Crystal & Symmetry & Case & Functional & Electron affinity (EA) [eV] \\
\hline
YScInN3 & I4mm & (110) surface, t_film = 7.0 Å & DFT-PBEsol & 2.89 \\